[PBEsol+DMFT] Ti2Au4Cd3 [P-3m1]: theoretical band gap E_g = 0.0 eV
[SevenNet-l3i5 (machine-learned potential)] Cu5Au5Sn2 [P2], at 2.5 GPa: cell volume per atom = 16 Å³/atom
[r2SCAN-L] As3SeS2Cl3 [P1], ordered P1 structure with 53% unlike-atom pairs (remark: doubtful: it includes the strain energy of another functional's geometry): energy difference ΔE with respect to the R3 ordered configuration = -12.05 meV/atom
[DFT (PBEsol)] In6GaBi [P4/mmm]: ΔH_f = 0.0 eV/atom